First-principles data

When an O atom (bonded to 1 In, 2 Ga and 1 Zn at 1.85 to 2.39 Å) in amorphous InGaZnO$_{4}$ with a low mass density of 5.24 g cm⁻³ (undefected host, quenched structure no. 2) is calculated with HSE06 on r²SCAN geometries (remark: such values missed their lab check; a learned potential made the glass; the sign means little, as η is near 1), the ¹⁷O quadrupole coupling C_Q (eQV_zz/h) is 4.34 MHz.